Computed values

Al3Ga3As5Sb (Cm, no. 8) was studied in mBJ, where its conduction-band effective mass equals 0.16 m₀. LiO3Cl (Pnma, no. 62) was studied in GGA-PBEsol, where its conduction-band effective mass equals 2.30 m₀. GaAlPAs (P3m1) was studied in DFT-LDA, where its conduction-band effective mass equals 0.31 m₀. Within mBJ, Sr4ZrSn3O12 (Pmmm) (at 2 GPa) is found to have a conduction-band effective mass of 0.35 m₀. Within GGA-PBE, BaSrZr2O6 (Amm2) is found to have a conduction-band effective mass of 0.53 m₀. Within PBE+D3, Cd5S3Se2 (R3m) (-1.5% biaxial strain in the (11-20) plane) is found to have a conduction-band effective mass of 0.10 m₀. Within TPSS, In2AlY3N6 (P31m, no. 157) is found to have a conduction-band effective mass of 0.16 m₀. LaK3I6 (Fm-3m, no. 225) was studied in r²SCAN (remark: doubtful), where its conduction-band effective mass equals 8.76 m₀. PbGeO2 (Cm) was studied in GLLB-SC, where its conduction-band effective mass equals 0.51 m₀. Within LDA (VWN), anatase (titanium(IV) oxide) (under biaxial strain of -3% in the (110) plane) is found to have a conduction-band effective mass of 0.52 m₀. Experimentally, unstrained TiO2 (anatase, I41/amd) has an electron mass of 1 m_e (approximate). Within GLLB-SC, orthorhombic GeS (Pnma) (+1.2% biaxial strain in the (100) plane) (remark: doubtful) is found to have a conduction-band effective mass of 0.61 m₀. Li4TeSeO8 (Amm2, no. 38) (under biaxial strain of -3% in the (001) plane) was studied in SCAN, where its conduction-band effective mass equals 0.70 m₀.